Within DFT (PBE), intermetallic W2PtNi (C2/m, No. 12) is found to have a mean distance d_avg of the 12 nearest atoms from the W site of 2.758 Å.